crystal, system, theory, remark, Arrhenius activation energy referenced to the adsorbed state at 250 °C [eV], log10(k/s⁻¹) from the adsorbed state at 250 °C, base-10 logarithm of the reverse rate coefficient in s⁻¹ at 250 °C, decadic logarithm of the reaction probability per incident molecule at 250 °C
"model SiOCH: methylated a-SiO₂, 2.8 Si-CH₃ nm⁻², 1.4 OH nm⁻²", "reaction O-H* + MoCp2H2 → O-MoH(C5H5)2* + H2 (MoCp2H2 = bis(cyclopentadienyl)dihydridomolybdenum), 1.45 nm² cell, gas at 10 Pa", transition-state theory on ωB97M-V//r2SCAN+rVV10, r2SCAN+rVV10 missed its lab check on sticking probabilities; one patch of a glass that a learned potential made; the slab may have a lower form; with estimated vibrations, 1.96, -6.5, -4.0, -15.7